trigonal MoTi4ZrN6 (P3m1) by r²SCAN => density 6.410 g/cm³, mean distance to the nearest neighbour 2.132 Å, lattice constant a 3.035 Å, lattice constant c 15.02 Å, mean distance from the Mo site to its 6 nearest neighbours 2.186 Å
rhombohedral HgMgNa2F6 (R3) by r²SCAN => lattice constant a 5.618 Å, lattice constant c 14.53 Å, density 4.827 g/cm³, mean distance to the nearest neighbour 2.072 Å, shortest distance from Na to its first shell of neighbours 2.220 Å, longest distance from Na to its first shell of neighbours 2.374 Å
monoclinic Ga3InAs3N (Pm) by PET-MAD-S 1.6 (machine-learned potential) => lowest optical phonon at the zone centre (negative if imaginary) 59.78 cm⁻¹
tetragonal SnCoCu2Se4 (I-42m) by SCAN+rVV10 (remark: doubtful: it includes the strain energy of another functional's geometry) => formation energy -0.3 eV/atom